Computed values

1. Y4Pd2InGe4 in C2/m, monoclinic: r²SCAN Drude plasma frequency 2.14 eV, RMS Fermi velocity 3.76 ×10⁵ m/s, ρ·λ 43.6 ×10⁻¹⁶ Ω m², ωp,min 1.45 eV, largest principal plasma frequency 2.82 eV, ρ0λ along the best axis 27.0 ×10⁻¹⁶ Ω m²
2. ZrIr2In7 in I4/mmm, tetragonal: r²SCAN Drude plasma frequency 4.47 eV, RMS Fermi velocity 7.61 ×10⁵ m/s, ρ·λ 19.7 ×10⁻¹⁶ Ω m², ωp,min 3.37 eV, largest principal plasma frequency 4.93 eV, ρ0λ along the best axis 16.4 ×10⁻¹⁶ Ω m²